DFT results

According to r2SCAN+U, the (010) surface of Cs8Mo3O12(AsO4) [P-1] (on: anion) has an anion-site hydrogen adsorption energy ΔE_ads of -2.64 eV.

According to r2SCAN meta-GGA, the (100) surface plane of barium lead titanium oxide (Ba2PbTiO6) [Fm-3m] (on: anion) has an anion-site hydrogen adsorption energy ΔE_ads of -1.63 eV.

According to r2SCAN meta-GGA, the (010) surface plane of gallium niobium oxide (Ga4Nb3O14) [P-1] (on: anion) has an anion-site hydrogen adsorption energy ΔE_ads of -3.09 eV.

At the r2SCAN+U level, the (001) surface of CrTi17O36 [Cm] (on: anion) shows an anion-site hydrogen adsorption energy ΔE_ads of -1.65 eV.

According to r2SCAN meta-GGA, the (100) surface plane of VTaSiO7 [P213] (on: anion) has an anion-site hydrogen adsorption energy ΔE_ads of -2.18 eV.

According to r2SCAN+U, the (11-2) surface plane of lanthanum magnesium molybdenum oxide (La2MgMoO6) [P21/c] (on: anion) has an anion-site hydrogen adsorption energy ΔE_ads of -0.72 eV.

At the r2SCAN+U level, the (001) surface plane of tin vanadium oxide (SnV9O25) [P-1] (on: anion) shows an anion-site hydrogen adsorption energy ΔE_ads of -2.98 eV.

At the r2SCAN meta-GGA level, the (010) surface of CaMnAlO4 [Pnma] (on: anion) shows an anion-site hydrogen adsorption energy ΔE_ads of -0.38 eV.

At the r2SCAN meta-GGA level, the (310) surface of Mn2ZrO6 [Pbcn] (on: anion) shows an anion-site hydrogen adsorption energy ΔE_ads of -1.64 eV.

According to r2SCAN meta-GGA, the (1-12) surface of Li11Ti5O16 [P-1] has an anion-site hydrogen adsorption energy ΔE_ads of -2.15 eV.

At the r2SCAN meta-GGA level, the (001) surface plane of molybdenum oxide (MoO3) [P212121] (on: anion) shows an anion-site hydrogen adsorption energy ΔE_ads of -1.07 eV.